First-principles data

Task: estimate the LDA result for Na2TlInBr4 (Imma).
Answer: average electron effective mass 0.50 m0

Q: What does rev-vdW-DF2 give for Ge2SeTe (Pmn2_1) ((010) biaxial strain, ε_∥ = +2.4%, ε_⊥ = 0)?
A: The average electron effective mass is 0.27 m0.

Task: estimate the HSE06+D3 result for CO2 (Pbcn).
Answer: average electron effective mass 0.71 m0

Task: estimate the r²SCAN result for MgPb4SSe4 (I4/m).
Answer: average electron effective mass 0.22 m0

Task: estimate the r2SCAN+SOC result for Zr3Pt2NiGe3 (P3m1) (-1% biaxial strain in the (11-20) plane) (remark: doubtful).
Answer: average electron effective mass 1.24 m0

Task: estimate the r2SCAN+D3(BJ) result for C4H10O (P1).
Answer: average electron effective mass 1.97 m0

Task: estimate the GGA-PBEsol result for AlGaMg4O7 (P6_3/mmc).
Answer: average electron effective mass 0.35 m0

Q: What does GGA-PBEsol give for C4H7I2NS2 (Cc) (remark: doubtful)?
A: The average electron effective mass is 7.27 m0.